DFT results

the reaction Mo(Cp)* → Mo(cyclo[CCHCHCHCH])* + H* on Mo(111); harmonic transition-state theory on optB88-vdW//rev-vdW-DF2 (remark: the same calculation in rev-vdW-DF2 missed its lab check on barriers); log10 of the forward rate coefficient in s⁻¹ at 200 °C 0.8; log10 of the forward rate coefficient in s⁻¹ at 300 °C 2.8; log10 of the forward rate coefficient in s⁻¹ at 400 °C 4.3; log10 of the reverse rate coefficient in s⁻¹ per surface site at 300 °C, for unit coverages of the reacting species 4.4
Rh(211): Si2* → 2 Si*; harmonic transition-state theory on optB88-vdW//rev-vdW-DF2 (remark: the same calculation in rev-vdW-DF2 missed its lab check on barriers; an adsorbate's atoms are at most weakly bonded to each other; the barrier may be too low, as DFT didn't follow the whole path); log10 of the forward rate coefficient in s⁻¹ at 200 °C 7.9; log10 of the forward rate coefficient in s⁻¹ at 300 °C 8.8; log10 of the forward rate coefficient in s⁻¹ at 400 °C 9.4
surface reaction AlBrCl3* → AlBrCl2* + Cl* on the Al-terminated γ-TiAl(110) surface; harmonic transition-state theory on r²SCAN+rVV10//rev-vdW-DF2 (remark: the same calculation in rev-vdW-DF2 missed its lab check on barriers; DFT didn't follow the whole path; the slab's lower magnetic state isn't used); log10 of the forward rate coefficient in s⁻¹ at 200 °C 1.3; log10 of the forward rate coefficient in s⁻¹ at 300 °C 3.4; log10 of the forward rate coefficient in s⁻¹ at 400 °C 4.8; log10 of the reverse rate coefficient in s⁻¹ per surface site at 300 °C, for unit coverages of the reacting species 0.6
*HCOOH → *COOH + *H over Ir(111); harmonic transition-state theory on rev-vdW-DF2 (remark: this method missed its lab check on barriers); log10 of the forward rate coefficient in s⁻¹ at 200 °C 5.9; log10 of the forward rate coefficient in s⁻¹ at 300 °C 7.0; log10 of the forward rate coefficient in s⁻¹ at 400 °C 7.7; log10 of the reverse rate coefficient in s⁻¹ per surface site at 300 °C, for unit coverages of the reacting species 0.7; base-10 logarithm of the reactive sticking coefficient at 300 °C -3.4
*HCHO → *CH2 + *O over Ru(10-15); harmonic transition-state theory on r²SCAN+rVV10//rev-vdW-DF2 (remark: the same calculation in rev-vdW-DF2 missed its lab check on barriers); log10 of the forward rate coefficient in s⁻¹ at 200 °C 4.9; log10 of the forward rate coefficient in s⁻¹ at 300 °C 6.3; log10 of the forward rate coefficient in s⁻¹ at 400 °C 7.2; log10 of the reverse rate coefficient in s⁻¹ per surface site at 300 °C, for unit coverages of the reacting species -3.6; base-10 logarithm of the reactive sticking coefficient at 300 °C 0.0
*AlH3Cl → *AlH2Cl + *H over W(110); harmonic transition-state theory on r²SCAN+rVV10//rev-vdW-DF2 (remark: the same calculation in rev-vdW-DF2 missed its lab check on barriers); log10 of the forward rate coefficient in s⁻¹ at 200 °C 13.0; log10 of the forward rate coefficient in s⁻¹ at 300 °C 13.0; log10 of the forward rate coefficient in s⁻¹ at 400 °C 13.0; log10 of the reverse rate coefficient in s⁻¹ per surface site at 300 °C, for unit coverages of the reacting species 10.0
SiCl2OH* → SiCl2* + OH* on Si-terminated tetragonal WSi2(112); harmonic transition-state theory on r²SCAN+rVV10//rev-vdW-DF2 (remark: the same calculation in rev-vdW-DF2 missed its lab check on barriers; no saddle, as the path falls straight to the products); log10 of the forward rate coefficient in s⁻¹ at 200 °C 12.4; log10 of the forward rate coefficient in s⁻¹ at 300 °C 12.4; log10 of the forward rate coefficient in s⁻¹ at 400 °C 12.5; log10 of the reverse rate coefficient in s⁻¹ per surface site at 300 °C, for unit coverages of the reacting species 10.2
surface reaction CH3CHC* + O* ⟶ CH2CHC* + OH* on the Co(0001) slab; harmonic transition-state theory on rev-vdW-DF2 (remark: this method missed its lab check on barriers); common logarithm of the rate constant of the forward reaction in s⁻¹ per site, at 200 °C and unit coverages 3.0; common logarithm of the rate constant of the forward reaction in s⁻¹ per site, at 300 °C and unit coverages 4.7; common logarithm of the rate constant of the forward reaction in s⁻¹ per site, at 400 °C and unit coverages 5.9; log10 of the reverse rate coefficient in s⁻¹ per surface site at 300 °C, for unit coverages of the reacting species 7.0
dissociation of adsorbed B2 to 2 adsorbed B atoms on the Si termination of tetragonal MoSi2(112); harmonic transition-state theory on RPBE//rev-vdW-DF2 (remark: the surface itself rearranges; the barrier may be far too high, as the path may not begin at the reactant's lowest pose; only an estimate, as no saddle converged); log10 of the forward rate coefficient in s⁻¹ at 200 °C 3.1; log10 of the forward rate coefficient in s⁻¹ at 300 °C 4.9; log10 of the forward rate coefficient in s⁻¹ at 400 °C 6.1
CH3CO* → CH3* + CO* step on the Ni-terminated (100) facet of δ-Ni2Si, indexed with b < a < c; harmonic transition-state theory on optB88-vdW//rev-vdW-DF2 (remark: the same calculation in rev-vdW-DF2 missed its lab check on barriers); log10 of the forward rate coefficient in s⁻¹ at 200 °C 3.7; log10 of the forward rate coefficient in s⁻¹ at 300 °C 5.5; log10 of the forward rate coefficient in s⁻¹ at 400 °C 6.7; log10 of the reverse rate coefficient in s⁻¹ per surface site at 300 °C, for unit coverages of the reacting species 0.7
CH2CHCC(ads) → CHCHCC(ads) + H(ads) on Si-terminated PtSi(011) (axes b < a < c); harmonic transition-state theory on rev-vdW-DF2 (remark: this method missed its lab check on barriers; the surface itself rearranges); log10 of the forward rate coefficient in s⁻¹ at 200 °C 3.8; log10 of the forward rate coefficient in s⁻¹ at 300 °C 5.5; log10 of the forward rate coefficient in s⁻¹ at 400 °C 6.8
reaction TiCpCl* → Ti(Cp)* + Cl* on Si-terminated C49-TiSi2(021) (axes a < c < b); harmonic transition-state theory on optB88-vdW//rev-vdW-DF2 (remark: the same calculation in rev-vdW-DF2 missed its lab check on barriers; the surface itself rearranges; the saddle has no imaginary mode on a rigid slab; the barrier may be far too high, as the path may not begin at the reactant's lowest pose); log10 of the forward rate coefficient in s⁻¹ at 200 °C 6.6; log10 of the forward rate coefficient in s⁻¹ at 300 °C 7.7; log10 of the forward rate coefficient in s⁻¹ at 400 °C 8.5